Computed values

At the r2SCAN ΔSCF level, B on C's site next to S on C's site in 4H-SiC [P63mc] (4H polytype, charge -1, on the C site with 4 Si at 1.88 to 1.90 Å and the C site with 4 Si at 1.89 Å, atom: S with 4 Si at 2.14 to 2.46 Å, part of the defect) (remark: such values missed their lab check, which had only other elements) shows a core-level S 2p binding-energy shift (relative to S on C's site at charge +2) of -1.91 eV, an initial-state part of the S 2p shift (relative to S on C's site at charge +2) of -1.87 eV and a final-state (screening) part of the S 2p shift (relative to S on C's site at charge +2) of -0.04 eV.